Calculated properties

According to ωB97X-D3(BJ), gaseous PtH(CH3)(PF3)3 has a permanent dipole moment of 0.20 D.
According to ωB97X-D3(BJ), gaseous WO2(CH3N(CH3)NH)Cl has a permanent dipole moment of 6.86 D.